Computed values

1. WC-type niobium mononitride: r²SCAN cell length a 2.953 Å, unit-cell parameter c 2.877 Å, crystal density 8.173 g cm⁻³, mean nearest-neighbour (NN) spacing 2.230 Å, mean separation ⟨d⟩ between nitrogen and its 6 closest neighbors 2.231 Å; vs observed: a = 2.95, c = 2.772 Å (WC type, N-deficient, NbN0.80-NbN0.90); NbN (fcc, Fm-3m): density 8.41 g/cm³ (from lattice parameter)
2. AuInGa2 [P4/mmm]: HSE density of states within about 0.2 eV of the Fermi energy 0.278 states/eV per atom, modulus of rigidity (Hill average) 5.57 GPa, isotropic Young's modulus in the Voigt–Reuss–Hill (VRH) scheme 16.15 GPa, single-crystal elastic constant C11 66.59 GPa, single-crystal elastic constant C12 53.06 GPa, single-crystal elastic constant C13 40.82 GPa